Calculated properties

According to HSE06+D3, Ag2HfBr4Cl2 (C2/m) has a highest zone-center phonon frequency of the computed cell of 294.4 cm-1 and an energy relative to the composition-weighted average of Ag2HfCl6 and Ag2HfBr6 in their P-31m forms of -3.428 meV atom⁻¹.
According to EAM (force field), CuAl5 (C2/m) has a highest zone-center phonon frequency of the computed cell of 312.6 cm-1.
According to DFT (r2SCAN), ZnCdAl2Ga2O8 (C2/m) has a highest zone-center phonon frequency of the computed cell of 726.4 cm-1 and an energy relative to the composition-weighted average of ZnCdGa4O8 and ZnCdAl4O8 in their C2/m forms of 14.13 meV atom⁻¹.
According to PET-OMat-S (machine-learned potential), GeO2 (Pa-3) has a highest zone-center phonon frequency of the computed cell of 657.7 cm-1.
At the hybrid DFT (HSE06) level, In3AlAs2P2 (Pmm2) shows a highest zone-center phonon frequency of the computed cell of 398.2 cm-1 and an energy relative to the composition-weighted average of In3AlP4 and In3AlAs4 in their Pmm2 forms of 5.058 meV atom⁻¹.
At the PBEsol+D3(BJ) level, Sr2BiSbO6 (R-3) shows a highest zone-center phonon frequency of the computed cell of 654.3 cm-1.
At the PET-OMat-S (machine-learned potential) level, Sn3Ge3SeSTe4 (Cm) (remark: doubtful: the cells may differ in a second way, such as a distortion that only some of them made, so their differences needn't come from the stated change) shows a highest zone-center phonon frequency of the computed cell of 203.4 cm-1 and an energy relative to the composition-weighted average of Sn3Ge3Se2Te4 and Sn3Ge3S2Te4 in their Cm forms of 0.867 meV atom⁻¹.
According to DFT-PBEsol, Sc3AlN4 (Amm2) has a highest zone-center phonon frequency of the computed cell of 710.4 cm-1.
At the r²SCAN+D3(BJ)-ATM level, Rb2MgCl4 (I4/mmm) shows a highest zone-center phonon frequency of the computed cell of 291.8 cm-1.
According to MACE-MPA-0 (machine-learned potential), TiRhCoNi (Pmmm) has a highest zone-center phonon frequency of the computed cell of 267.2 cm-1 and an energy relative to the composition-weighted average of TiRhCo2 and TiRhNi2 in their P4/mmm forms of -0.626 meV atom⁻¹.
According to DFT (r2SCAN), Nb3Pd (Pm-3n) has a highest zone-center phonon frequency of the computed cell of 248.8 cm-1, a VRH Poisson's ratio of 0.327, a polycrystalline longitudinal sound velocity of 5.694 km s⁻¹, a polycrystalline shear wave velocity of 2.889 km s⁻¹ and a Debye temperature from elastic constants of 372.7 K.
At the DFT-PBEsol level, t-lanthanum vanadate shows a highest zone-center phonon frequency of the computed cell of 872.0 cm-1.
According to DFT-PBEsol, LuSc2InGaN5 (Imm2) has a highest zone-center phonon frequency of the computed cell of 637.7 cm-1.
According to rVV10, AlGaSe4 (P1) has a highest zone-center phonon frequency of the computed cell of 401.3 cm-1 and an energy relative to the composition-weighted average of GaSe2 and AlSe2 in their P-1 forms of 1.603 meV atom⁻¹.
According to vdW-DF3-opt1, BaSrZr2O6 (I-42m) has a highest zone-center phonon frequency of the computed cell of 786.2 cm-1.
At the PET-OMAD-S (machine-learned potential) level, Hf3TaAl2 (P-3m1) shows a highest zone-center phonon frequency of the computed cell of 312.9 cm-1.